HSE06 predicts that rhombohedral Ti₃La₄O₁₂ (R3̄) (temperature: 300) has a largest eigenvalue of the κl tensor at room temperature (HSE06 + BTE) of 2.72 W/m·K, an isotopically pure mean κL at room temperature (HSE06, BTE) of 2.60 W/m·K, a relative weight of the four-phonon channel in the scattering of phonons that carry heat, from HSE06-based Boltzmann transport at room temperature of 13.0 %, a Λ50 at room temperature (phonon BTE, HSE06) of 19.0 nm, a lattice thermal conductivity along the a axis at room temperature from the Boltzmann transport equation with HSE06 of 2.72 W/m·K and a BTE-calculated LTC along the b axis at room temperature using HSE06 of 2.72 W/m·K.